Computed values

We ran PBEsol ΔSCF on HSE06 geometries on a Si atom (bonded to 3 C at 1.86 to 1.88 Å and 1 Si at 2.18 Å; bonded to the added Si; 1.4 Å into the 4H-SiC from the interface at the C face (000-1) of 4H-SiC) at Si on C's site (charge 0; 0.4 Å into the 4H-SiC from the interface at the C face (000-1) of 4H-SiC) in a stack of 4H-SiC/SiO2 heterostructure formed on the polar faces (remark: atoms' shifts narrowly missed their lab check; one small model of the interface; the frozen core made Si's shifts 12% too large in test molecules) and found that its Si 2p chemical shift relative to the same atom in the absence of the defect is -0.62 eV, its Si 2p initial-state shift referenced to the same atom without the defect is -0.46 eV and its final-state component of the Si 2p CLS vs. the same atom in the defect-free cell is -0.16 eV.
When a Si atom (bonded to 4 O at 1.60 to 1.64 Å; 7.4 Å from the defect's centre; 1.5 Å into the amorphous SiO2 from the other interface) at interstitial H (charge +1; 5.7 Å into the amorphous SiO2 from the interface) in a stack of amorphous HfO2 on amorphous SiO2 is calculated with PBEsol ΔSCF on HSE06 geometries (remark: atoms' shifts narrowly missed their lab check; one small model of the interface; the frozen core made Si's shifts 12% too large in test molecules), the Si 2p chemical shift relative to the same atom in the absence of the defect is 0.25 eV, the Si 2p initial-state shift referenced to the same atom without the defect is 0.24 eV and the final-state component of the Si 2p CLS vs. the same atom in the defect-free cell is 0.01 eV.
We ran r²SCAN ΔSCF on HSE06 geometries on a Si atom (bonded to 3 Si at 2.35 to 2.42 Å; 2.1 Å from the defect's centre; 8.8 Å into the Si from the interface) at a Si vacancy (charge -2; 8.6 Å into the Si from the interface) in a stack of SiO2/Si(110) (remark: atoms' shifts narrowly missed their lab check; one small model of the interface; the frozen core made Si's shifts 12% too large in test molecules) and found that its Si 2p XPS chemical shift from the mean binding energy inside the defect-free silicon is -0.96 eV.